MnPd in No. 123, at 3 GPa; PBEsol (remark: not the ground state); net magnetic moment μ 2.1 Bohr magnetons per atom
MgV5O12 in No. 5, uniaxial [100] strain of +1%; PBEsol; net magnetic moment μ 0.2 Bohr magnetons per atom
MgVF6 in C2/m, -2% biaxial strain in the (100) plane; r²SCAN; net magnetic moment μ 0.1 Bohr magnetons per atom
K6Fe2O5 in No. 8; r²SCAN; net magnetic moment μ 0.0 Bohr magnetons per atom
Nb4Mn4Ni4GaSi3 in No. 215; PBEsol (remark: doubtful); net magnetic moment μ 0.2 Bohr magnetons per atom
Rh5PtNi4 in P3m1, -3.6% uniaxial strain along [0001]; r²SCAN; net magnetic moment μ 0.6 Bohr magnetons per atom
MnS6F2 in No. 12, antiferromagnetic order between adjacent (110) planes; r2SCAN+rVV10; net magnetic moment μ 0.0 Bohr magnetons per atom
CoNiAgAl3 in P4mm; PBEsol+SOC; net magnetic moment μ 0.1 Bohr magnetons per atom
SrCoPdO6 in No. 162, uniaxial ε_[0001] = +2%, ε⊥ = 0; optPBE-vdW (remark: doubtful: a missing or small moment may come from starting with too little spin, or none); net magnetic moment μ 0.2 Bohr magnetons per atom
MnB2GeO6 in No. 148, antiferromagnetic order between adjacent (10-11) planes; HSE06; net magnetic moment μ 0.0 Bohr magnetons per atom
Ti2Cu3 in No. 63, +4.5% shear deformation between [001] and [100]; mBEEF; net magnetic moment μ 0.3 Bohr magnetons per atom
Sr2NiWO6 in I4/m, +2% uniaxial strain along [001]; vdW-DF-cx; net magnetic moment μ 0.2 Bohr magnetons per atom
Pd2PtNi9 in P4/mmm; PBEsol+SOC; net magnetic moment μ 0.6 Bohr magnetons per atom
NdOI in No. 129; HISS; net magnetic moment μ 1.0 Bohr magnetons per atom
RhCoPtAl in No. 47, up-up-down magnetic order; r²SCAN (remark: doubtful: it relaxed to a cell whose proportions differ from the given one's by over 8%); net magnetic moment μ 0.2 Bohr magnetons per atom
Mn4Fe2PbSi in No. 115; OFR2 (remark: doubtful); net magnetic moment μ 0.5 Bohr magnetons per atom